Calculated properties

Formula	System	Functional	Remark	Result
Al(N(CH3)2)3 adsorbed on Al-terminated RuAl(100) precovered with 16.1 O per nm²	1.61 nm² cell	optB88-vdW//rev-vdW-DF2	the same calculation in rev-vdW-DF2 missed its lab check on clean surfaces; the surface itself rearranges; the layer rearranges into a lower form than its reference; may include a further rebuilding of the surface	adsorption energy (negative if bound) -3.68 eV; change in adsorption energy from the clean surface (positive if weaker) -0.63 eV
SiHF$_{3}$ adsorbed on the Co/Si termination of CoSi$_{2}$(110)	-	r²SCAN+rVV10//rev-vdW-DF2	the same calculation in rev-vdW-DF2 missed its lab check	adsorption energy (negative if bound) -0.29 eV; formation energy (against HF(g), SiH4(g) and H2(g)) -4.44 eV
atomic Cl adsorbed on Ni/Si-terminated NiSi(111) precovered with 1.9 Me-amd per nm²	1.54 nm² cell, Me-amd: N,N'-dimethylacetamidinate	r²SCAN+rVV10//rev-vdW-DF2	the same calculation in rev-vdW-DF2 missed its lab check on clean surfaces; the layer rearranges into a higher form than its reference, and a lower one may exist; the search may have missed a lower arrangement of the layer	adsorption energy (negative if bound) -3.71 eV
atomic Cl adsorbed on Si-terminated NbSi$_{2}$(10$\bar{1}$2) precovered with 5.2 Cl per nm²	slab area 1.53 × 10⁻¹⁴ cm² per cell	optB88-vdW//rev-vdW-DF2	the same calculation in rev-vdW-DF2 missed its lab check on clean surfaces	adsorption energy (negative if bound) -3.48 eV; change in adsorption energy from the clean surface (positive if weaker) 0.19 eV